Simulation summary

formula, symmetry, case, theory, remark, result, measured
tetragonal PtPd2Nb, "I4/mmm, No. 139", -, r2SCAN, -, "near-Fermi-level density of states (DOS, window half-width ≈ 0.4 eV) 0.485 states/eV per atom; max. Γ phonon freq. (computed cell) 218.5 cm⁻¹; energy relative to the composition-weighted average of NbPd3 and NbPt3 in their I4/mmm forms -15.32 meV atom⁻¹", -
SrMgTiPt2, I-4m2, -, BLYP, -, volume 22.5 Å3/atom, -
hexagonal SrCsCO3F, "P-6m2, No. 187", +0.75% equibiaxial strain in (11-20), PBEsol, -, volume 17.4 Å3/atom, -
Ti8Pb3Ge, Imm2, -, vdW-DF3-opt2, doubtful: it includes the strain energy of another functional's geometry, E_form -0.18 eV atom⁻¹, -
tetragonal Al3CoRh2, "P4/mmm, No. 123", -, LDA, -, "near-Fermi-level density of states (DOS, window half-width ≈ 0.2 eV) 0.321 states/eV per atom; max. atomic spin moment ms 0.000 Bohr magnetons", -
trigonal GeSi10C, "P3m1, No. 156", "biaxially strained by -3% in the (0001) plane, cell otherwise fixed", AM05, -, elastic strain energy 24.96 meV atom⁻¹; mean biaxial stress (tension positive) -7.615 GPa, -
tetragonal KRbTe, "P4/nmm, No. 129", -, PBEsol, doubtful, mh* (harmonic average over directions) 1.267 m_0, -
tetragonal Ga2CuTe4, "P-42m, No. 111", -, BLYP, -, "near-Fermi-level density of states (DOS, window half-width ≈ 0.2 eV) 0.506 states/eV per atom", -
Hf4AsGaN2, P-6m2, -, PET-MAD-S 1.6 (machine-learned potential), -, volume 15.4 Å3/atom, -
tetragonal HfNi2Ge2, "I4/mmm, No. 139", -, HSE06, without LO-TO splitting, highest Γ-point phonon frequency 311 cm⁻¹, -
monoclinic In3AlCa2O8, "Pm, No. 6", -, r2SCAN, -, volume 13.0 Å3/atom, -
tetragonal Hg2SSe, "P-4m2, No. 115", -, PBEsol, without LO-TO splitting, highest Γ-point phonon frequency 227 cm⁻¹, -
TiW2CN2, Amm2, -, PBEsol, without LO-TO splitting, highest Γ-point phonon frequency 709 cm⁻¹, -
monoclinic Al3Ga2Sb5, "C2, No. 5", -, PBEsol, without LO-TO splitting, highest Γ-point phonon frequency 311 cm⁻¹, -
monoclinic Zn2Cu4Si2Se7S, "Pm, No. 6", -, optB88-vdW, doubtful: it includes the strain energy of another functional's geometry, energy relative to the composition-weighted average of Cu2ZnSiS4 and Cu2ZnSiSe4 in their Pmn21 forms 0.698 meV atom⁻¹, -
trigonal GaIn2Te2Se, "P-3m1, No. 164", +1.5% equibiaxial strain in (11-20), optPBE-vdW, -, elastic strain energy 2.110 meV atom⁻¹; mean biaxial stress (tension positive) 0.921 GPa, -
orthorhombic ScOCl, "Pmmn, No. 59", -, HSE12, -, calculated band gap 6.52 eV, -
Ti2CoS3, P6322, -, PET-OMat-S (machine-learned potential), not the ground state, volume 14.8 Å3/atom, -
Ba2TiTaO6, P4/mmm, -, MACE-MPA-0 (machine-learned potential), -, Hill shear modulus 86.56 GPa; Young's modulus (Voigt–Reuss–Hill average) 217.4 GPa; elastic tensor component C11 256.7 GPa; elastic tensor component C12 78.50 GPa; elastic tensor component C13 94.73 GPa; elastic tensor component C33 291.4 GPa, -
VRuCoSi3, R3m, -2% biaxial strain in the (0001) plane, PBEsol, -, volume 13.5 Å3/atom, -
trigonal NbHf2C3, "P-3m1, No. 164", -, LDA, -, volume 11.6 Å3/atom, -
orthorhombic ZnMgSiO4, "Imma, No. 74", -, r2SCAN, -, E_form -2.55 eV atom⁻¹, -
monoclinic ZnMg3Cd2S6, "Cm, No. 8", -, HSE06, -, volume 23.1 Å3/atom, -
rhombohedral Al2B4N5Sb, "R3, No. 146", -, r2SCAN, -, mass per unit volume 4.076 g/cm3; average distance from each atom to its closest neighbor 1.666 angstrom; unit-cell edge length a 5.078 angstrom; lattice parameter c 15.82 angstrom; mean distance between the antimony site and the 3 closest atoms 2.164 angstrom, -
rhombohedral SnIn2MgO6, "R3, No. 146", "+1% [1-100] uniaxial strain, lateral dimensions fixed", r2SCAN, -, lowest optical-branch frequency at the BZ center (negative for an imaginary mode) 137.7 cm⁻¹; mean high-frequency relative permittivity 4.043; directionally averaged long-wavelength refractive index 2.011, -
cubic Cu5Sc, "F-43m, No. 216", -, r2SCAN, -, lowest optical-branch frequency at the BZ center (negative for an imaginary mode) 95.17 cm⁻¹, -
BaCuZnIn, R3m, -, r2SCAN, without LO-TO splitting, highest Γ-point phonon frequency 171 cm⁻¹, -
orthorhombic NiNb, "Pmma, No. 51", -, LDA, -, E_form -0.18 eV atom⁻¹, NiNb (phase not stated): formation enthalpy = -45.2 kJ/mol
ZnY2F8, C2/m, -, B3LYP, without LO-TO splitting, highest Γ-point phonon frequency 568 cm⁻¹, -
rhombohedral ZrMgN2, "R-3m, No. 166", -2% equibiaxial strain in (0001), PET-OMat-S (machine-learned potential), -, average lattice thermal conductivity at 300 K 18.91 W/(m·K); κL perpendicular to c at 300 K 22.16 W/(m·K); κph ∥ c at 300 K 12.41 W/(m·K); Tr(κL)/3 at 300 K with zero isotopic mass variance 19.69 W/(m·K), -
cubic BiAlBa2O6, "Fm-3m, No. 225", -, HSE06, -, volume 13.2 Å3/atom, -
tetragonal Ir5RuCr2, "I4/mmm, No. 139", -, PBEsol, -, "near-Fermi-level density of states (DOS, window half-width ≈ 0.4 eV) 0.808 states/eV per atom; degree of spin polarisation around EF 29.59 %; Hill shear modulus 235.6 GPa; Young's modulus (Voigt–Reuss–Hill average) 575.0 GPa; max. Γ phonon freq. (computed cell) 244.2 cm⁻¹; max. atomic spin moment ms 1.465 Bohr magnetons", -